DFT results

Crystal; Symmetry; Method; Result
C7H4N2O2Se; P21; r2SCAN+rVV10; "elastic modulus c44 4.7 GPa; elastic modulus c55 3.9 GPa; elastic modulus c66 9.5 GPa; elastic modulus c15 0.5 GPa; elastic modulus c25 -0.2 GPa; elastic modulus c35 -6.2 GPa"
CaGa2As2 (calcium gallium arsenide); R-3m, #166; r2SCAN; "elastic modulus c11 130 GPa; elastic modulus c12 28.3 GPa; elastic modulus c13 32.4 GPa; elastic modulus c33 111 GPa; elastic modulus c44 43.8 GPa; elastic modulus c14 15.7 GPa"
Cr3C2; Cmcm; r2SCAN; "elastic modulus c11 527 GPa; elastic modulus c12 110 GPa; elastic modulus c13 119 GPa; elastic modulus c22 453 GPa; elastic modulus c23 162 GPa; elastic modulus c33 377 GPa"
NiVTe (nickel vanadium telluride); P-3m1, #164; r2SCAN+rVV10; "elastic modulus c11 141 GPa; elastic modulus c12 58.1 GPa; elastic modulus c13 18.6 GPa; elastic modulus c33 47.8 GPa; elastic modulus c44 14.7 GPa; elastic modulus c14 8.1 GPa"